According to PBEsol, tetragonal Ta5Mo4Pt (#123) has a formation enthalpy of -0.3 eV/atom.

According to rVV10, a sheet of monoclinic Hf2TaSSe5 (#8) (1 layer) has a formation enthalpy of -1.0 eV/atom.

According to r²SCAN, Sc3AsSe (P21/m) has a formation enthalpy of -1.4 eV/atom.

According to PBEsol, RbScHgBr6 (P312) has a formation enthalpy of -1.5 eV/atom.

According to PBEsol+D3(BJ), monoclinic Ga2Al3Sb4P (#8) (remark: doubtful: it includes the strain energy of another functional's geometry) has a formation enthalpy of -0.1 eV/atom.

At the PBEsol level, rhombohedral IrPt2Sn4 (#166) shows a formation enthalpy of -0.4 eV/atom.

At the HSE06 level, trigonal HfZrCN (#156) shows a formation enthalpy of -1.5 eV/atom.

At the LDA level, orthorhombic NaLi2Nb3Rh3In3 (#44) (remark: doubtful: it includes the strain energy of another functional's geometry) shows a formation enthalpy of -0.3 eV/atom.

According to SevenNet-l3i5 (machine-learned potential), ZrTiNi4Si12 (C2/m) (remark: doubtful: it relaxed to a cell whose proportions differ from the given one's by over 8%) has a formation enthalpy of -0.4 eV/atom.

At the r²SCAN level, monoclinic AgAsO3 (#12) (remark: doubtful: it includes the strain energy of another functional's geometry) shows a formation enthalpy of -1.0 eV/atom.

According to r²SCAN, orthorhombic RuCo2Rh3Al6 (#25) has a formation enthalpy of -0.9 eV/atom.

According to MACE-MPA-0 (machine-learned potential), Ti8Ge4AlSnPb2 (C2/m) has a formation enthalpy of -0.2 eV/atom.

According to PBEsol, rhombohedral TlTaF6 (#166) has a formation enthalpy of -3.0 eV/atom.

According to MACE-MPA-0 (machine-learned potential), orthorhombic Mg6Ga5Al (#71) has a formation enthalpy of -0.1 eV/atom.

According to PBEsol, tetragonal Rh8Cu (#139) has a formation enthalpy of 0.1 eV/atom.

At the r²SCAN+rVV10 level, orthorhombic Ba2SrAg (#62) shows a formation enthalpy of -0.1 eV/atom.